Calculated properties

Calculations on an O vacancy with added S near the interface of amorphous Al2O3 on amorphous InGa3Zn2O8 (0.7 Å into the amorphous Al2O3 from interface 1) with HISS (remark: one site in one model; a lower state of another sort isn't counted; a lower structure may be missing; the passivant doesn't stay bonded at the defect; includes a wider rearrangement of the stack; an unsure charge correction; not checked against measurements) yield an energy of the passivation reaction exchanging atoms with orthorhombic S$_{8}$ (negative if exothermic), Fermi energy at mid-gap of amorphous InGa$_{3}$Zn$_{2}$O$_{8}$ of -1.57 eV and a passivation energy, H$_{2}$S in and H$_{2}$ out, exothermic < 0, Fermi level at amorphous InGa$_{3}$Zn$_{2}$O$_{8}$ mid-gap of -1.07 eV. Calculations on a near-interface V_O–S defect in the a-Al$_{2}$O$_{3}$/β-Ga$_{2}$O$_{3}$($\bar{2}$01) stack (in the amorphous Al$_{2}$O$_{3}$, 1.1 Å away from interface 1) with HISS (remark: one site in one model; a lower structure may be missing; the passivant doesn't stay bonded at the defect; includes a wider rearrangement of the stack; its depth differs with its charge; not checked against measurements) yield a passivation reaction energy (negative if exothermic) exchanging atoms with orthorhombic S8 (Fermi level at mid-gap of β-Ga2O3) of 0.46 eV and a passivation reaction energy (negative if exothermic) from H2S, releasing H2 (Fermi level at mid-gap of β-Ga2O3) of 0.96 eV. With r2SCAN, we obtain for an O vacancy with added S near the interface of Al2O3 on cation-terminated In0.5Ga0.5As(001) (0.1 Å into the In0.5Ga0.5As from interface 1, the upper cation-terminated (001) face of In0.5Ga0.5As against Al2O3) (remark: one site in one model; includes a wider rearrangement of the stack; not checked against measurements) a passivation reaction energy (negative if exothermic) exchanging atoms with orthorhombic S8 (Fermi level at mid-gap of In0.5Ga0.5As) of -0.69 eV and a passivation reaction energy (negative if exothermic) from H2S, releasing H2 (Fermi level at mid-gap of In0.5Ga0.5As) of -0.40 eV.